amorphous Si₃N₄ surface with 4.3 NH₂ nm⁻² and 4.3 NH nm⁻², reaction N-[C2H6ClSi]* + HfCl4 → N-HfCl3* + [C2H6ClSi]Cl at a full inhibitor layer of dichlorodimethylsilane (bound by SiMe2Cl2 + H* → SiC2H6Cl* + HCl; 2.6 per nm²), 1.16 nm² surface unit cell
functional: ωB97M-V//r²SCAN+rVV10
remark: not checked against measurements; its edge-sharing tetrahedra may be unusually reactive; one patch of a glass that a learned potential made; the slab has a lower form
reaction energy from the separated reactants to the adsorbed products: 0.27 eV
reaction energy from the separated reactants to the separated products: 0.67 eV

TiSi2 [Cmcm], free-standing 0.55 nm diameter [001] nanowire, 6 atoms per repeat, as Ti2Si4
functional: PBEsol on rescaled r²SCAN geometries
remark: this method missed its lab check on elements' work functions
work function Φ: 4.50 eV

isolated Cr atom on H–Si(111) with one H bonded to every outermost Si atom
functional: transition-state theory on PBEsol with r²SCAN+rVV10's prefactor
remark: the same calculation in r2SCAN+rVV10 missed its lab check on barriers
rate constant k_hop(25 °C) per path, easiest direction: 1.8e+07 s⁻¹
rate constant k_hop(100 °C) per path, easiest direction: 1.9e+08 s⁻¹
rate constant k_hop(250 °C) per path, easiest direction: 2.7e+09 s⁻¹
rate constant k_hop(400 °C) per path, easiest direction: 1.2e+10 s⁻¹

Pd/GaN(101̄0) (single adatom, bare surface), unreacted with the surface
functional: rev-vdW-DF2
remark: the same calculation in r2SCAN+rVV10 missed its lab check
binding energy relative to the free atom (positive = bound): 2.71 eV

surface reaction Ir(CH₂CHCH₂)(ads) + O(ads) → Ir(CH₂CCH₂)(ads) + OH(ads) on Ir(211)
functional: harmonic transition-state theory on rev-vdW-DF2
remark: this method missed its lab check on barriers
log₁₀(k_1/s⁻¹), forward step, per site with θ = 1 for each adsorbed reactant, T = 200 °C: -3.7
log₁₀(k_1/s⁻¹), forward step, per site with θ = 1 for each adsorbed reactant, T = 300 °C: -0.9
log₁₀(k_1/s⁻¹), forward step, per site with θ = 1 for each adsorbed reactant, T = 400 °C: 1.2
log10 of the reverse reaction rate per site in s⁻¹ at unit coverages and 300 °C: -0.3

C [Fd-3m], La on C's site, charge +1, no free-carrier scattering, 1e20 defects/cm³
functional: HSE06 (partly with r²SCAN force constants) + T-matrix and Boltzmann transport
remark: the same calculation in r2SCAN missed its lab check on dopants that give free carriers; from a small supercell, whose images affect the defect strongly
lattice thermal conductivity at room temperature with defect scattering from the mass difference only: 548 W/mK
phonon thermal conductivity at room temperature with defect-induced force-constant changes but no mass difference: 899 W/mK

regular Si-N bond near the interface of nitrided SiO2 on the polar faces of 4H-SiC, 0.3 Å into the amorphous SiO2 from interface 1, the Si face, (0001), of 4H-SiC against nitrided SiO2, total charge 0, reaction: Si-N + H2 → Si-H + H-N
functional: r²SCAN+rVV10
remark: one path at one site in one model; not checked against measurements
IS energy referenced to the separated reactants, neutral site and gas-phase H₂: 0.48 eV
FS energy referenced to the separated reactants, neutral site and gas-phase H₂: 1.24 eV

tetragonal TiAlN₂ [No. 141], diffusion of interstitial cobalt, ordered alloy
functional: PBEsol on r²SCAN geometries
remark: not checked against measurements
diffusion barrier along [100]: 1.15 eV
activation energy for migration in three dimensions: 1.31 eV
solution energy at the highest saddle point, relative to bulk Co: 7.11 eV